Calculated properties

r²SCAN+rVV10 predicts that polar orthorhombic (Pca21) ZrO2 with N on 3.12% of the anion sites and Cl on 3.12% of the anion sites (stress-free, Zr32O60N2Cl2 cell) has an effective coordination number of chlorine of 3.1 and an average bond distance of Cl to its bonded neighbors of 2.506 angstrom.